DFT results

According to PBEsol ΔSCF on r²SCAN+rVV10 geometries, a surface Si atom (bonded to 3 Si, and to Hf of the adsorbate; level with the adsorbate-free surface's top heavy atom) beside the adsorbed product of the step Si-H* + HfBr4 → Si-HfBr3* + HBr on Si(100)-(2×1), with one H on each dimer atom (coverage 0.85 per nm²) (remark: its lab check passed, but had no case like this; the product may have lower forms) has a Si 2p3/2 core-electron binding energy (CEBE) from the adsorbate-free substrate's vacuum level on a scale anchored to one measured line of 103.80 eV and a Si 2p3/2 CLS relative to the substrate component of -0.19 eV.